We ran r2SCAN ΔSCF on r2SCAN+rVV10 geometries on a surface O atom (bonded to 3 La, and to Zr of the adsorbate; 0.1 Å below the adsorbate-free surface's top heavy atom) beside the adsorbed product of the step O-H* + O-Zr(C5H5)(NMe2)2* → (O)2Zr(C5H5)(NMe2)* + HNMe2 (earlier: ZrCp(NMe2)3 binds at O-H and loses NMe2 as HNMe2) on hydroxylated hexagonal La$_2$O$_3$(0001) (10.0 OH/nm²) (adsorbed at a surface density of 0.83 × 10¹⁴ per cm²) (remark: its lab check passed, but had no case like this; one of several forms of this termination; the surface is metastable, as it has a lower form; the substrate's O line converged slowly; the product may have lower forms) and found that its initial-state term of ΔE$_B$(O 1s) relative to the substrate line is 0.40 eV. We ran r2SCAN ΔSCF on r2SCAN+rVV10 geometries on an O atom (bonded to H and O, and to Hf of the surface; donating an H bond to F) of intact adsorbed H2O2 on fluorinated monoclinic HfO$_2$($\bar{1}$11) surface (18.3 F/nm²) (adsorbed at a surface density of 0.76 × 10¹⁴ per cm²) (remark: its lab check passed, but had no case like this; the surface is metastable, as it has a lower form; a bond of the surface opens) and found that its initial-state term of ΔE$_B$(O 1s) relative to the substrate line is 2.26 eV.